1. diamond cubic silicon, Li_{i}–O_{i}, energetically preferred configuration in each charge state: HSE06 E_f(strained) − E_f(unstrained) for q = +1 at EF = E_VBM, hydrostatic ΔV/V0 = -1.5% 164 meV, E_f(strained) − E_f(unstrained) for q = +1 at EF = E_VBM, hydrostatic ΔV/V0 = +1.5% -158 meV, ΔEf at -2% biaxial strain in the (001) plane, lowest-energy defect orientation, q = +1, EF = E_VBM 372 meV, ΔEf at +2% biaxial strain in the (001) plane, lowest-energy defect orientation, q = +1, EF = E_VBM -96 meV, E_form(ε = -1%) − E_form(ε = 0), uniaxial σ ∥ [110], q = +1, EF = EV, lowest-energy orientation 86 meV, E_form(ε = +1%) − E_form(ε = 0), uniaxial σ ∥ [110], q = +1, EF = EV, lowest-energy orientation -73 meV
2. 3C-SiC in F-43m, Cl on C's site, in its lowest form at each charge: HSE06 (remark: not checked against measurements) E_f(strained) − E_f(unstrained) for q = +3 at EF = E_VBM, hydrostatic ΔV/V0 = -1.5% 229 meV, E_f(strained) − E_f(unstrained) for q = +3 at EF = E_VBM, hydrostatic ΔV/V0 = +1.5% -226 meV, ΔE_form (-2% biaxial strain, (001) plane, q = +3, EF at VBM) 648 meV, ΔE_form (+2% biaxial strain, (001) plane, q = +3, EF at VBM) 36 meV, ΔE^f (q = +3, EF = Ev, σ ∥ [110], ε = -1%) 312 meV, ΔE^f (q = +3, EF = Ev, σ ∥ [110], ε = +1%) 12 meV